Computed values

amorphous InGaZnO4 of low density (5.24 g/cm³), Zn atom (bonded to 5 O; 3.36 Å from the defect) at interstitial H (charge -1; as a hydroxyl; nearest metals Zn at 2.5 Å, In at 2.7 Å, In at 2.7 Å, Zn at 3.1 Å and In at 3.3 Å) by LAK on r2SCAN geometries (remark: such values missed their lab check; a learned potential made the glass; it may ionize in a larger cell; metals trap two of the electrons, and in HSE06 such forms are almost never as stable as charge +1; includes a lasting rearrangement of the glass) -> quadrupole coupling C_Q of ⁶⁷Zn -15.8 MHz